First-principles data

rev-vdW-DF2 predicts that the dissociation of adsorbed CH3CH2I into adsorbed C2H5 and I on N(CH3)2-precovered Mo(110) (4.5 N(CH3)2 per nm²) (1.12 nm² surface supercell) (remark: the layer rearranges into a higher form than its reference, and a lower one may exist; the barrier may be too low, as DFT didn't follow the whole path) has a breaking C-I bond distance at the TS of 2.73 Å, a ν‡ (magnitude of the imaginary frequency, fixed slab) of 133 1/cm, a net atomic Bader charges summed over the adsorbate in the transition state of -0.41 e and a ΔZPE‡ (forward) of -0.07 eV.